crystal; symmetry; theory; modulus of elasticity in shear [GPa]; E [GPa]
CrSiP2N6; C2/c; r2SCAN meta-GGA; 191; 460
ReIr3; Pm-3m; GGA-PBE; 226; 560
BaNd2NiO5; Immm; GGA-PBE; 55; 143
Cu3Au-type ScIr3; -; GGA-PBE; 116.2; 301
YbZr2O5; Cmcm; r2SCAN meta-GGA; 53; 143
W3Ni3SiP2; P-62m; r2SCAN meta-GGA; 105.1; 279
BaGdCuSe3; Cmcm; r2SCAN+rVV10; 27; 70
ScTaB4; P6/mmm; r2SCAN meta-GGA; 249; 562
RbLaO2; R-3m; r2SCAN+rVV10; 38; 98
Ti5Te4; I4/m; r2SCAN meta-GGA; 33; 86
BaMgAu; Pnma; GGA-PBE; 10; 26
KAu2Zn3; P6/mmm; r2SCAN meta-GGA; 22; 58